{"compound": "intermetallic KRb3Sr4Bi4", "space_group": "#107", "method": "MACE-MPA-0 (machine-learned potential)", "bulk modulus K [GPa]": 12}
{"compound": "scandium indium aluminum nitride ScInAl2N4", "space_group": "#10", "method": "PET-MAD-S 1.6 (machine-learned potential)", "bulk modulus K [GPa]": 227}